| crystal | space group | system | method | remark | base-10 logarithm of the solid solubility of helium at 100 °C in atoms per matrix atom | base-10 logarithm of the solid solubility of helium at 400 °C in atoms per matrix atom | base-10 logarithm of the solid solubility of helium at 800 °C in atoms per matrix atom |
|---|---|---|---|---|---|---|---|
| TiC | Fm-3m | interstitial He, He takes a site of C and pushes that atom out, under 1 bar of He, if no compound forms | r2SCAN meta-GGA | not checked against measurements | -71.7 | -41.9 | -28.0 |